{"formula": "Se", "sg": "P3121", "case": "neutral Cu interstitial, 27-atom cell, from the pure elements", "xc": "DFT (PBEsol)", "formation enthalpy [eV]": 1.2}
{"formula": "YInGa2O6", "sg": "#146", "case": "neutral antisite In on the Y sublattice, 40-atom host supercell, chemical potentials taken from the elemental phases", "xc": "DFT (PBEsol)", "remark": "doubtful: it includes the strain energy of another functional's geometry", "formation enthalpy [eV]": 5.0}
{"formula": "Mo2S2SeTe", "sg": "#156", "case": "neutral Mo vacancy defect (next to 3 S and 3 Se), 24-atom host supercell, chemical potentials taken from the elemental phases", "xc": "SevenNet-l3i5+D3(BJ) (machine-learned potential)", "formation enthalpy [eV]": 4.2}
{"formula": "GaAl5As6", "sg": "#25", "case": "neutral As vacancy defect (site 2 of 4), 24-atom host supercell, chemical potentials taken from the elemental phases", "xc": "PET-OMat-S (machine-learned potential)", "formation enthalpy [eV]": 3.5}
{"formula": "Ge3Sn", "sg": "P-4m2", "case": "neutral Sn interstitial, 32-atom cell, Sn-rich", "xc": "DFT (PBE)", "formation enthalpy [eV]": 2.6}
{"formula": "ordered InP0.5As0.5", "sg": "#160", "case": "neutral P vacancy defect (site 2 of 2), 32-atom host supercell, chemical potentials taken from the elemental phases", "xc": "MACE-MPA-0 (machine-learned potential)", "formation enthalpy [eV]": 1.8}
{"formula": "WMoS2Te2", "sg": "P3m1", "case": "neutral W vacancy, 24-atom cell, from the pure elements", "xc": "DFT (PBE)", "remark": "doubtful: it includes the strain energy of another functional's geometry", "formation enthalpy [eV]": 2.9}
{"formula": "ordered Sb2Se0.5Te2.5", "case": "neutral antisite Se on the Sb sublattice (next to 1 Se and 5 Te) in a sheet, 20-atom host supercell, chemical potentials taken from the elemental phases", "xc": "r2SCAN meta-GGA", "remark": "doubtful: it includes the strain energy of another functional's geometry", "formation enthalpy [eV]": 1.1}
{"formula": "silicon(IV) oxide (SiO2)", "sg": "#1", "case": "neutral O vacancy defect (site 4 of 8), 24-site supercell, μ_O at the O-rich limit", "xc": "DFT-LDA", "remark": "doubtful: it includes the strain energy of another functional's geometry", "formation enthalpy [eV]": 6.1}
{"formula": "BAlSbAs", "sg": "#1", "case": "neutral Al vacancy defect (site 3 of 4), 48-atom host supercell, chemical potentials taken from the elemental phases", "xc": "DFT (PBEsol)", "formation enthalpy [eV]": 1.5}
{"formula": "InGaAlAs3", "sg": "#156", "case": "neutral antisite In on the Al sublattice, 24-atom host supercell, chemical potentials taken from the elemental phases", "xc": "PET-MAD-S 1.6 (machine-learned potential)", "formation enthalpy [eV]": 0.5}
{"formula": "ordered MoS1.5Se0.5", "sg": "#25", "case": "neutral Se self-interstitial, 24-atom host supercell, chemical potentials taken from the elemental phases", "xc": "DFT-LDA", "remark": "doubtful: it includes the strain energy of another functional's geometry", "formation enthalpy [eV]": 2.3}